Computed values

- Si, interstitial carbon atom complexed with an interstitial oxygen atom, charge +1, spin 1/2, about Cs symmetry, nucleus: Si with 4 Si at 2.32 to 2.36 Å, 3.38 Å from the atom with the most spin, mean of 2 alike: r2SCAN on HSE06 geometries (remark: sensitive to the k-mesh) net spin on the atom (in its Voronoi cell) 0.040 electrons